Formula  Space group  Functional  Remark  Energy of mixing from Sc2AlN3 and Sc2GaN3 in the Cmc21 structure [meV/atom]
AlGaN6Sc4  Cm  PBE0  doubtful: it includes the strain energy of another functional's geometry  1.838